DFT results

DFT (r2SCAN) gives the neutral point defect V_Pt in H2 Li2 Pt1 (space group #71) (Pt-rich conditions) a defect formation energy of 1.78 eV.

DFT (r2SCAN) predicts that Ba1 Gd1 O2(10-11) (space group #166) (terminated by half a layer of Gd, with O beneath) has an outward relaxation of surface Gd atoms relative to the slab center of -0.24 Å.

hybrid DFT (HSE06) gives the point defect V_O in lanthanum oxyselenide (La2O2Se) (space group #164) (remark: further charges may be stable) a charge-state transition level (2+/+) referenced to the VBM of 1.67 eV, a charge-state transition level (2+/+) under the CBM of 1.71 eV, a charge-state transition level (+/0) referenced to the VBM of 2.67 eV and a charge-state transition level (+/0) under the CBM of 0.71 eV.

r²SCAN+rVV10 with HSE06 band edges predicts that the point defect N_S in Bi1 In1 S2 Te1 (space group #11) (crystallographic site 2e at (0.95, 0.25, 0.12), synthesis conditions most favoring the defect) has a formation energy ΔE_f with the Fermi level at the center of the bandgap of 1.99 eV.

r²SCAN with HSE06 band edges gives the point defect V_Bi in Bi2 O6 S1 (space group #15) a ZPL (e⁻ capture at q = +1) of 2.58 eV, a relaxation energy for electron capture in charge state +1 of 1.68 eV, an avg. phonon energy (e⁻ capture at q = +1) of 69 meV, a classical ΔE_b for nonradiative electron capture at charge +1 of 0.12 eV, a peak emission energy E_em for electron capture at charge +1 (if radiative) of 0.91 eV and an emission bandwidth at 300 K for electron capture by a center of charge +1 of 0.86 eV.

r²SCAN with HSE06 band edges predicts that the point defect O_i in H1 In1 O4 Se1 (space group #2) (under the most favorable growth conditions for the defect) (remark: further charges may be stable) has a defect formation energy at the valence band maximum (q = 0) of 0.98 eV and a defect formation energy at the valence band maximum (q = -2) of 7.93 eV.

DFT (r2SCAN) gives the (110) surface of YAl2 (space group Fd-3m) (ending in YAl over Al) a WF of 3.27 eV.

r²SCAN+rVV10 with HSE06 band edges predicts that interstitial H in I-Cu2WS4 (space group I-42m) has a charge-state transition level (+/0) referenced to the VBM of 1.26 eV, a charge-state transition level (+/0) under the CBM of 1.07 eV, a charge-state transition level (0/-) referenced to the VBM of 2.05 eV and a charge-state transition level (0/-) under the CBM of 0.28 eV.